{"formula": "ZnAl2GeN4", "sg": "#121", "xc": "DFT (r2SCAN)", "ρ_calc [g cm⁻³]": 4.74, "signed distance to the hull of all other phases (positive above) [meV atom⁻¹]": 9, "E_coh [eV per atom]": 4.94}
{"formula": "Li2CdGeTe4", "sg": "#121", "case": "temperature: 300, mass of: Li, mass: 108.0", "xc": "Boltzmann equation in the hybrid HSE06, with Li's mass set to 108", "wave-like tunneling fraction of κ_L at 300 K from the HSE06 Boltzmann transport equation with one element's atomic mass altered [%]": 3.82, "relative contribution of four-phonon processes to the scattering of heat-carrying modes at 300 K, from the HSE06 Boltzmann transport equation with the atomic mass of one element modified [%]": 15.8, "phonon mean free path at 50% cumulative lattice thermal conductivity at 300 K (BTE, HSE06, one element's mass changed) [nm]": 56.1, "a-axis phonon thermal conductivity κ_ph at T = 300 K from HSE06 Boltzmann transport with one element's mass artificially changed [W m⁻¹ K⁻¹]": 2.37, "lattice thermal conductivity along the b axis at 300 K from the Boltzmann transport equation in HSE06 with the atomic mass of one element changed [W m⁻¹ K⁻¹]": 2.37, "κ_lat,c (300 K, BTE, HSE06, mass substitution on one element) [W m⁻¹ K⁻¹]": 1.36}